First-principles data

* Sr6PbO8 (space group Fm-3m): r2SCAN heat of formation -2.6 eV per atom
* fergusonite NbYO<sub>4</sub>: PBEsol heat of formation -3.3 eV per atom
* BiIn3Se6 (space group Pm): r2SCAN+D3(BJ)+SOC heat of formation -0.6 eV per atom
* LiAgSrGe<sub>2</sub> (space group I-4m2): r2SCAN+SOC (remark: doubtful: it includes the strain energy of another functional's geometry) heat of formation -0.5 eV per atom
* LiAu<sub>3</sub>Y<sub>4</sub> (space group P4/mmm): LDA+SOC (remark: doubtful: it includes the strain energy of another functional's geometry) heat of formation -0.7 eV per atom
* Al<sub>5</sub>N<sub>4</sub>Sb (space group I-4m2): r2SCAN heat of formation -1.1 eV per atom
* RhMoV<sub>2</sub> (space group Fm-3m): r2SCAN+SOC heat of formation -0.2 eV per atom
* Al<sub>2</sub>ZnSeS<sub>3</sub> (space group Cm): PBEsol heat of formation -1.0 eV per atom
* Sc5YO9 (space group P31m): OFR2 heat of formation -3.6 eV per atom
* PdTeIBr (space group P2<sub>1</sub>/m): LDA (remark: doubtful: it includes the strain energy of another functional's geometry) heat of formation -0.6 eV per atom
* Pt<sub>4</sub>Fe (space group I4/m): HSE06 heat of formation -0.3 eV per atom
* Na<sub>6</sub>OS<sub>2</sub> (space group P-3m1): SCAN+rVV10 heat of formation -1.3 eV per atom
* CaSb<sub>2</sub>S<sub>3</sub>O (space group Cm): HSE06 heat of formation -1.0 eV per atom
* MoWN (space group C2/m): BLYP (remark: doubtful: it includes the strain energy of another functional's geometry) heat of formation -0.1 eV per atom
* Ca<sub>2</sub>AsCl (space group P4/mmm): HSE06 heat of formation -1.7 eV per atom
* Sc2ZrIn (space group P4/mmm): LDA heat of formation -0.3 eV per atom
* CoInCu<sub>2</sub>Se<sub>4</sub> (space group I-42m): PBEsol heat of formation -0.2 eV per atom
* AuSr<sub>2</sub>As (space group Fm-3m): SOGGA heat of formation -0.9 eV per atom
* Rh<sub>2</sub>Cr (space group C2/m): r2SCAN heat of formation -0.1 eV per atom
* V2MoSi2 (space group P4/mbm): MACE-MPA-0 (machine-learned potential) heat of formation -0.5 eV per atom
* BaAu2SnO2Se2 (space group C2): HSE06 heat of formation -1.0 eV per atom
* GaAlFe (space group Fdd2): PBEsol heat of formation -0.3 eV per atom
* AlGa<sub>3</sub>P<sub>2</sub>Sb<sub>2</sub> (space group P3m1): LDA (remark: doubtful: it includes the strain energy of another functional's geometry) heat of formation -0.2 eV per atom
* Al<sub>7</sub>NAs<sub>6</sub> (space group R3m): PET-OMat-S (machine-learned potential) heat of formation -0.4 eV per atom
* In<sub>2</sub>Y<sub>2</sub>BN<sub>5</sub> (space group R-3m): PBEsol (remark: doubtful: two programs disagree under PBEsol) heat of formation -0.3 eV per atom
* Ca6Se3S2 (space group C2/m): r2SCAN heat of formation -2.1 eV per atom
* GaAlAs2 (space group P21/m): r2SCAN heat of formation -0.3 eV per atom
* BiScS<sub>3</sub> (space group P2<sub>1</sub>/m): r2SCAN+rVV10+SOC heat of formation -1.3 eV per atom
* Rh<sub>2</sub>Pt (space group I4/mmm): r2SCAN heat of formation 0.0 eV per atom
* SnHf<sub>2</sub>S<sub>6</sub> (space group P-3m1): PBEsol (remark: doubtful: it includes the strain energy of another functional's geometry) heat of formation -1.2 eV per atom
* NaNO<sub>3</sub> (space group R32): LDA heat of formation -1.3 eV per atom; vs observed: NaNO3 (R-3c): formation enthalpy = -467.9 kJ/mol (298 K)
* CuAlBr4 (space group I-4): r2SCAN heat of formation -1.1 eV per atom